Computed values

We ran r2SCANh on monoclinic Na$_{2}$LiScO$_{2}$(N$_{3}$)$_{2}$ in C2/m, no. 12 and found that its calculated band gap is 4.55 eV.